First-principles data

Compound  Space group  System  Theory  Remark  Result
Na6MnF12  P-1  -  r2SCAN+U  -  net moment 0.05 μB per atom
brookite TiO2  -  substitutional tantalum impurity at the titanium site (Ta(Ti)), growth conditions most conducive to defect formation  r2SCAN with HSE06 band edges  further charges may be stable  formation energy with Fermi level at valence band top (charge +1) -3.36 eV
BaSrIrGe  R3m  193Ir Mössbauer spectrum  r2SCAN+rVV10  -  quadrupole splitting (Ir) 4.48 mm/s; field gradient Vzz (Ir) 29.0 ×10²¹ V/m²; field gradient's asymmetry (Ir) 0.00
RbAuPuS3  No. 63  -  r2SCAN+rVV10  -  quadrupole coupling size (Au) 295 MHz; highest NQR line (Au) 149 MHz
CrZn3  No. 63  -  r2SCAN + SOC  -  orbital moments (spins along c, Cr) -0.019 μB; orbital moments (spins along b, Cr) -0.018 μB
Y3AuGa3  No. 12  197Au Mössbauer spectroscopy  r²SCAN  -  quadrupole splitting (Au) 2.34 mm/s; field gradient Vzz (Au) 21.9 ×10²¹ V/m²; field gradient's asymmetry (Au) 0.20
NH4ScAs2O7  P21/c  S on N's site, in equilibrium with the phases into which the crystal would decompose  r2SCAN with HSE06 band edges  The perfect crystal gains by a distortion that a defect or a carrier set off in another calculation, so it is probably unstable at 0 K, and these numbers are for the undistorted form  formation energy with Fermi level at valence band top (charge +1) -0.34 eV
Dy(HCO2)3  No. 160  -  r²SCAN  -  rms displacement at 298 K (Dy, c) 0.070 Å; rms displacement at 298 K (Dy, perpendicular to c) 0.072 Å; rms displacement at 298 K (H, c) 0.113 Å; rms displacement at 298 K (H, perpendicular to c) 0.226 Å; rms displacement at 298 K (C, c) 0.083 Å; rms displacement at 298 K (C, perpendicular to c) 0.106 Å
Mn  Cmcm  -  r2SCAN + SOC  -  orbital moments (spins along a, Mn) 0.005 μB; orbital moments (spins along c, Mn) 0.007 μB
Hf2IrPt  Cmcm  -  r²SCAN  -  field gradient Vzz (Ir) -13.9 ×10²¹ V/m²; field gradient's asymmetry (Ir) 0.81; quadrupole coupling size (Ir) 275 MHz; highest NQR line (Ir) 152 MHz; field gradient Vzz (Pt) 8.29 ×10²¹ V/m²; field gradient's asymmetry (Pt) 0.98
BaZn  No. 63  -  r²SCAN  -  states at Fermi level 0.47 per eV per atom; unenhanced Sommerfeld coefficient 2.20 mJ/(mol K²)
Hf3Co2Ga4  No. 174  -  r2SCAN + SOC  -  magnetic anisotropy constant -0.080 MJ/m³; magnetic anisotropy energy -0.071 meV per magnetic atom
alpha-Bi2O2(SeO3)  -  substitutional tin impurity at the bismuth site (Sn(Bi)), growth environment most conducive to this defect, lattice site 4c (0.38, 0.25, 0.47)  r2SCAN+rVV10 with HSE06 band edges  -  formation energy with Fermi level at valence band top (charge +1) -0.59 eV
witherite (BaCO3)  Pnma  La on Ba's site, in the growth that favours it most  r2SCAN with HSE06 band edges  further charges may be stable  formation energy with Fermi level in mid gap 0.21 eV
K2Mn(SeO3)2  R-3m  -  r2SCAN + SOC  -  magnetic anisotropy constant 0.012 MJ/m³; magnetic anisotropy energy 0.013 meV per magnetic atom
K2Co(CO3)2·4H2O  No. 14  temp. 300 K  r2SCAN+U+rVV10  -  lattice thermal conductivity 1.3 W/(m K); isotopically pure lattice thermal conductivity 1.3 W/(m K); lattice thermal diffusivity 0.59 mm²/s; heat capacity weighted anharmonic linewidth percent of frequency 4.7